First-principles data

[r2SCAN+rVV10] a rearranged form of bare monoclinic HfO2(001), after replacing 8.5 O per nm² by S, 1.05 nm² cell (remark: a rebuilt layer, which a real surface needn't reach): vacuum level offset between the modified and unmodified surfaces (modified minus unmodified), referenced to the bulk-like region of the slab = 0.91 eV
[RPBE//r2SCAN+rVV10] initially clean anatase TiO2(101) after adsorption of 3.4 HBr/nm², surface unit cell of 1.16 nm²: vacuum level offset between the modified and unmodified surfaces (modified minus unmodified), referenced to the bulk-like region of the slab = 0.74 eV